## gas-phase proton-transfer reaction Mo(OH)3Cl + H2O → Mo(OH)4 + HCl
collision-limit rate theory on PW6B95-D3(BJ)//ωB97X-D3(BJ) results
remark: the same calculation in ωB97M-V missed its lab check on rates; no saddle was found, and the real rate may be far lower
log10 of the upper-bound bimolecular rate constant in cm³/(molecule·s) at 100 °C (high-pressure limit): -19.1
log10 of the upper-bound bimolecular rate constant in cm³/(molecule·s) at 200 °C (high-pressure limit): -16.8
log10 of the upper-bound bimolecular rate constant in cm³/(molecule·s) at 300 °C (high-pressure limit): -15.4
log10 of the upper-bound bimolecular rate constant in cm³/(molecule·s) at 400 °C (high-pressure limit): -14.3

## ZnO:Ti (P6_3mc, N_Ti = 5.9×10²⁰ cm⁻³, substitutional on 1.39% of the Zn sublattice), periodic dopants in charge state q = 0, undoped lattice parameters from r2SCAN, w/o SOC
LAK on r2SCAN geometries results
remark: not checked against measurements; the Fermi level is uncertain
electron Fermi energy referenced to the conduction band edge: 1.154 eV

## amorphous In-Ga-Zn oxide (In:Ga:Zn = 3:2:1), nearest metal to an H on metal at an O vacancy holding one H (charge -1; with two electrons trapped on metals)
HSE06 on r2SCAN geometries results
remark: such values missed their lab check, which had only other elements; a learned potential made the glass; most sites may ionize in a larger cell; some sites include a lasting rearrangement of the glass; most sites are probably less stable than at charge +1
site-averaged magnitude of C_Q for ¹¹⁵In (12 sites with In in that position): 281 MHz
¹¹⁵In nuclear quadrupole coupling constant C_Q (absolute value, minimum over 12 indium sites): 62 MHz
¹¹⁵In nuclear quadrupole coupling constant C_Q (absolute value, maximum over 12 indium sites): 544 MHz
spread (1 s.d.) in the absolute value of the nuclear quadrupole coupling constant C_Q of ¹¹⁵In among 12 sites where the atom is indium: 159 MHz
¹¹⁵In NQCC magnitude abs(C_Q), averaged over the 9 sites where it is bonded to 4 O and 1 H: 321 MHz
¹¹⁵In NQCC magnitude abs(C_Q), averaged over the 3 sites where it is bonded to 5 O and 1 H: 160 MHz

## hydroxylated monoclinic ZrO2 (-111) facet with 4.5 μ-OH groups per nm², Zr atom (in C7H11NZr; bonded to N and 5 C, and to 3 O of the surface) of the adsorbed product of the step O-H* + O-Zr(C5H5)(NMe2)2* → (O)2Zr(C5H5)(NMe2)* + HNMe2 (earlier: ZrCp(NMe2)3 binds at O-H and loses NMe2 as HNMe2), adsorbate coverage of 0.75 per nm²
PBEsol ΔSCF on r2SCAN+rVV10 geometries results
remark: not checked against measurements; the product may have lower forms; less sure for a transition metal in a compound
core-electron binding-energy shift, Zr 3d5/2, relative to Zr bonded to 3 N and 5 C in ZrCp(NMe2)3 gas: 0.14 eV

## surface reaction BH3* → BH2* + H* over Ru(0001) at a Me-amd coverage of 3.1 per nm², 1.59 nm² cell, Me-amd: N,N'-dimethylacetamidinate
RPBE//rev-vdW-DF2 results
remark: not checked against measurements
reaction energy E_rxn, non-interacting separate adsorbates: 0.01 eV

## α-quartz SiO2 in No. 154, C-on-O substitution next to a Zr-on-Si substitution, charge +1, spin 1/2, about C1 symmetry, nucleus: O with 1 Si at 1.61 Å and 1 Zr at 1.93 Å, 2.8 Å from the atom with the most spin
r2SCAN on HSE06 geometries results
remark: a lower, rearranged state exists
e²qQ/h for ¹⁷O: -2.71 MHz
spin density integrated over the atom's Voronoi cell: 0.038 electrons

## the reaction Al(CH3)* + H* → Al* + CH4* on Rh(100)
harmonic transition-state theory on RPBE//rev-vdW-DF2 results
log10 of the forward rate coefficient in s⁻¹ per surface site at 200 °C, for unit coverages of the reactants: -3.3
log10 of the forward rate coefficient in s⁻¹ per surface site at 300 °C, for unit coverages of the reactants: -0.5
log10 of the forward rate coefficient in s⁻¹ per surface site at 400 °C, for unit coverages of the reactants: 1.5
log10 of the backward rate constant in site⁻¹ s⁻¹ at 300 °C and unit coverages: 2.2

## stibnite Sb2S3 in No. 62, C-on-S substitution, 4c Wyckoff site, 3-fold coordinated by antimony at 2.72 Å on average, optimal growth conditions for incorporation, carbon and sulfur chemical potentials of 0 and -0.53 eV relative to the pure elements
r2SCAN+rVV10 with HSE06 band edges results
remark: not checked against measurements
charge-state -1 formation energy (E_F at the VB maximum): 4.82 eV
charge-state -2 formation energy (E_F at the VB maximum): 5.39 eV
ΔH_f (E_F = E_VBM + E_g/2): 3.56 eV

## two-dimensional MoS2 monolayer, one impact of a neutral 25 eV F atom, incidence 0° from the normal, target 0.1 Å from the outermost Mo, straight path 1.77 Å and 1.80 Å from two S atoms at the top, T_slab = 0 K, depth counted down from the host's highest atom, negative above
r2SCAN molecular dynamics results
remark: one trajectory, not a mean
kinetic energy of the target slab 0.6 fs into the simulation: 0.00 eV
kinetic energy of the target slab 4.5 fs into the simulation: 0.00 eV
kinetic energy of the target slab 8.4 fs into the simulation: 0.00 eV
kinetic energy of the target slab 12.4 fs into the simulation: 0.02 eV
kinetic energy of the target slab 16.6 fs into the simulation: 0.36 eV
kinetic energy of the target slab 22.2 fs into the simulation: 4.29 eV

## non-crystalline In–Ga–Zn oxide with [In]:[Ga]:[Zn] = 1:3:2, nearest metal to an H on metal at an O vacancy holding one H (charge -1; with two electrons trapped on metals)
r2SCAN ΔSCF results
remark: not checked against measurements; a learned potential made the glass; some sites may ionize in a larger cell; some sites aren't minima in HSE06; some sites include a lasting rearrangement of the glass; most sites are probably less stable than at charge +1
1σ spread of the Zn 2p core-level binding-energy shift over 9 sites where that atom is Zn: 0.26 eV

## 2×1-reconstructed Ge(001), otherwise H-terminated, reaction GeH3Cl(g) → GeH3* + Cl* (dissociative adsorption) at the two atoms of one dimer (bare Ge and bare Ge), 2.56 nm² simulation cell
RPBE//r2SCAN+rVV10 results
remark: not checked against measurements
adsorption energy prior to reaction, negative for binding: 0.17 eV
energy change on going from the separated reactants to the product: -1.22 eV

## reaction Ir(cod)(Cp)* + H* → Ir(cod)* + CpH* on Ir(211), cod: 1,5-cyclooctadiene
r2SCAN+rVV10//rev-vdW-DF2 results
remark: the same calculation in rev-vdW-DF2 missed its lab check; an adsorbate's ring lies on the surface, and has nearly left its metal; the saddle is only one stage's, and another may be higher; the barrier may be far too high, as the path may not begin at the reactant's lowest pose; DFT didn't follow the whole path
activation barrier from reactants adsorbed at infinite separation: 3.12 eV